r2SCAN+rVV10 run on Cr/Ag(100) (single adatom) finished: closest Ag separation at the diffusion saddle point (lowest-barrier hop) = 2.65 Å, zTS − z_top(clean) for the lowest-barrier hop = 2.12 Å, QTAIM (Bader) charge at the saddle point of the lowest-barrier hop = 0.41 e, unsigned Hirshfeld spin moment of the adatom in the transition state for the easiest hop = 4.94 μB